DFT results

Formula & Space group & Case & Method & Remark & Result \\
\hline
NbS$_{2}$Se$_{2}$V & #156 & Br substitutional on Se (Br$_{\mathrm{Se}}$) (next to 3 Nb), 1 in every 8 substituted & vdW-DF-cx & doubtful & net spin moment of the cell 3.125 μB \\
(1 0 0)-oriented alpha-PbO2-type tin(IV) oxide surface & - & d$_{slab}$ = 4.8 Å & MACE-MPA-0 (machine-learned potential) & - & surface energy 1.43 J/m2 \\
Al$_{4}$N$_{3}$P & #156 & Ge substitutional on P (GeP), 1 in every 4 substituted & PET-MAD-S 1.6 (machine-learned potential) & - & substitution energy 1.37 eV \\
tungsten titanium oxide WTiO$_{4}$ & #119 & - & DFT (LDA) & - & elastic constant C33 270.5 GPa; elastic constant C44 60.98 GPa; Poisson's ratio (Hill average) 0.264; longitudinal speed of sound in a polycrystal 6.868 km/s; transverse speed of sound in a polycrystal 3.890 km/s; elastic Debye temperature 586.5 K \\